DFT results

## substitutional nitrogen impurity (N_O) in low-density (5.53 g cm⁻³) amorphous InGaZnO4, O site originally coordinated by Ga (1.88 Å) and three Zn (1.96, 2.03 and 2.12 Å)
DFT-HSE06 results
remark: a learned potential made the glass; not checked against measurements, and a related check on crystals missed; the RPA puts such levels lower in energy; one site in one model; includes a lasting rearrangement of the glass
(-/+) thermodynamic transition level below the conduction band edge: 0.72 eV